DFT results

* orthorhombic Y2ScN3 in Immm, no. 71: HSE calculated smallest valence-to-conduction band separation at the same k-point 1.55 eV, calculated electronic band gap Eg with SOC included 1.02 eV
* orthorhombic Ti5Al2Sn (311) surface in Fmmm, no. 69: r²SCAN work function φ 3.6 eV
* Ca12PtV7O32 in P1: r²SCAN E_f -2.9 eV per atom
* TiRuSi in Ima2, (101) surface: r²SCAN γ_surf 2.2 J/m^2
* orthorhombic Ag2CdGeS4 in Pna21, no. 33, iron incorporated on the germanium sublattice: the study of a defect (r²SCAN, against HSE06's band edges) ΔEf of the defect at midgap under optimal growth conditions for its formation 0.71 eV
* orthorhombic SrSnO3 (010) surface in Pnma, no. 62: r²SCAN+rVV10 γ_surf 1.5 J/m^2
* tetragonal Ba8Ta7WO16N8 in P4mm, no. 99: r²SCANh magnetic moment 0.0 μ_B/atom
* NiRh3 in P63/mmc, (10-10) surface: r²SCAN γ_surf 2.2 J/m^2
* Y6RuO12 in R-3: r²SCAN elongation ratio of the Wulff shape 1, equilibrium morphology flatness 1.07, Wulff area fraction of the main facet family 72 %, area-weighted mean surface energy from the Wulff construction 0.89 J/m^2, 5 nm particle formation energy -3.172 eV per atom, particle sphericity from the Wulff construction 0.845
* hexagonal BaPt in P63/mmc, no. 194: GGA-PBEsol bulk elastic modulus 58 GPa
* monoclinic CoGeO3: r²SCAN D_calc 5.43 g/cm³, energy relative to competing phases 30 meV per atom, E_coh 4.96 eV per atom
* ZrGeO4 in I41/a: a search for hops corrected in HSE06 (with a learned potential, which alone relaxed some or all structures) HSE06 migration barrier of interstitial Cu along the lowest-energy path 0.804 eV
* trigonal CoAs2O6 in P-31m, no. 162: HSE calculated band gap Eg 4.3 eV
* CdUO4 in Cmmm: r²SCAN surface oxygen vacancy formation energy 3.77 eV
* monoclinic Ni3PdSn4 (001) surface in P21/m, no. 11, non-spin-polarized: r²SCAN γ_surf 1.1 J/m^2
* orthorhombic Ti3O3N2 in Cmcm, no. 63: DD-r²SCANH calculated band gap Eg 2.8 eV